Compound  Case  Functional  Remark  Nearest surface Nb distance from adsorbate Si [angstrom]  Shortest Si-Si bond length at the adsorbate/surface interface [angstrom]  Nearest surface Nb distance from adsorbate H [angstrom]  Longest intra-adsorbate Si-H bond length [angstrom]  Length of the longest Si-Si bond within the adsorbed species [angstrom]
SiH3SiH2SiH2 on Si-terminated NbSi2(10-12) with 7.8 preadsorbed CH3 per nm²  1.53 nm² cell  rev-vdW-DF2  the surface itself rearranges; an adsorbed state may be short-lived; may include a further rebuilding of the surface  2.57  2.80  1.97  1.66  2.40